According to LAK + Landauer transport, Mg at the Σ3 (111)[1-10] symmetric tilt grain boundary (coherent twin) in fcc Cu (substituting for Cu, 3.01 solute atoms per nm²) (remark: the same calculation in r2SCAN missed its lab check on pure metals' clean boundaries; the solute hardly binds there; the solute's site lies off the boundary plane; may not be converged) has a change in specific resistance relative to the clean grain boundary of 0.0159 fΩ m², a specific resistance of 0.0416 fΩ m², a mean probability of electron backscattering at the interface of 4.43 % and a Landauer–Büttiker conductance per unit area of 1.066 ×10¹⁵ S/m². At the PBEsol+SOC + Landauer transport level, high-Σ asymmetric grain boundary in fcc Ir (Σ75, 52.2°, planes (3 -4 0)/(2 -11 10)) with interstitial C (site ranked 113 of 160 by stability with a machine-learned interatomic potential (1 = most stable), 0.9 solute atoms/nm²) (remark: the same calculation in r2SCAN missed its lab check on pure metals' clean boundaries) shows a change in specific resistance relative to the clean grain boundary of 0.055 fΩ m², a specific resistance of 0.667 fΩ m², a mean reflection coefficient for electrons arriving from the (3 -4 0) grain of 56.6 %, a mean reflection coefficient for electrons arriving from the (2 -11 10) grain of 56.1 % and a Landauer–Büttiker conductance per unit area of 0.8448 ×10¹⁵ S/m².